Computed values

Task: estimate the GGA-PBEsol result for Sc₄Pd₅Ag(110) surface in P4/mmm (film 9.3 angstroms in thickness).
Answer: surface energy 1.29 J/m²

Task: estimate the HSE06 result for a vanadium dopant on a tellurium site in Li₂MnTeO₆ in R3 (1 out of 4).
Answer: net spin moment of the cell 11 μB and largest spin moment on one atom 2.745 μB

Task: estimate the HSE06 result for LiLuTe₂(11-20) surface in R-3m (film 18.9 angstroms in thickness).
Answer: surface energy 0.60 J/m²

Q: What does MACE-MPA-0 (machine-learned potential) give for Sr6LiMgIn4 in C2/m?
A: The shear modulus (Hill average) is 16.86 GPa, the Young's modulus (Hill average) is 40.99 GPa, the highest zone-centre vibration of the computed cell is 217.9 cm⁻¹, the energy of mixing from Sr3MgIn2 and Sr3LiIn2 in the Cmmm structure is -0.440 meV/atom, the Poisson's ratio (Hill average) is 0.216 and the longitudinal speed of sound in a polycrystal is 3.391 km/s.

Q: What does r²SCAN give for Mg4ScRh5 in P4/mmm?
A: The lattice constant a is 3.129 Å and the lattice constant c is 15.43 Å.

Task: estimate the MS0 result for a (010) film of Ba₅ZnIn₂ (slab thickness of about 7 Å, indexed in the ordered cell, Ba atoms nearest the surface replaced with La).
Answer: work function 2.47 eV

Q: What does HSE06 give for GaAl₂BP₄ in P3m1?
A: The computed band gap is 1.66 eV.

Task: estimate the GGA-PBEsol result for Au₃AgSn₃(10-11) surface in R-3 (film 12.9 angstroms in thickness).
Answer: work function 4.30 eV

Q: What does r²SCAN give for YCu₄Ga₂ in I4/mmm (remark: doubtful: two programs disagree under PBEsol)?
A: The extinction coefficient at 589 nm is 3.083.

Task: estimate the r²SCAN result for BaMgPdAl(11-20) surface in R3m (film 4.5 angstroms in thickness).
Answer: computed band gap 0.00 eV

Q: What does GGA-PBEsol give for neutral antisite zinc on the yttrium sublattice (Zn_Y) (14-fold site) in Y₅Zn₂Bi in I4/mcm (32-atom cell, μi = μi(pure element))?
A: The formation energy is 0.30 eV.

Task: estimate the HSE12s result for ZrNb₄Mn₅(101) surface in P4/mmm (film 6.0 angstroms in thickness) (remark: doubtful).
Answer: work function 3.42 eV